Al5P2As2Sb (I-4m2) by DFT-PBEsol -> cell volume per atom 23 Å3/atom